{"formula": "(101) surface of α-cristobalite SiO2 with a single-silanol density of 4.9 nm⁻²", "case": "C atom (in C4H14N3Zr; bonded to 3 H and N; one of 4 alike) of the adsorbed product of the step O-Zr(NMe2)3* + NH3 → O-Zr(NH2)(NMe2)2* + HNMe2 (earlier: Zr(NMe2)4 binds at O-H and loses NMe2 as HNMe2), coverage 0.61 × 10¹⁴ cm⁻²", "xc": "HSE06 ΔSCF on r2SCAN+rVV10 geometries", "remark": "its lab check passed, but had no case like this; the product may have lower forms", "carbon 1s ionisation energy referred to the adsorbate-free surface's vacuum level after calibration against a single measured line [eV]": 290.79}